Calculated properties

- Pt3TiSSe7 [Pm], P substitutional on Se (site 2 of 7), sublattice concentration 1/14: GFN1-xTB (tight binding) density of states within about 0.4 eV of the Fermi energy 0.545 states/eV per atom
- TiP-type hafnium phosphide(11-20) [P63/mmc], film 9.1 angstroms in thickness: r2SCAN E_vac − E_F 3.92 eV
- GaAl3As2SbP [Pm], neutral As interstitial, 32-atom cell: PBEsol (remark: doubtful) total spin moment m_s of the cell 0.330 μB, largest single-site spin moment (m_max) 0.074 μB
- ZnCd3S2Te2 [Cmm2]: PET-MAD-S 1.6 (machine-learned potential) formation energy from the elements -0.68 eV/atom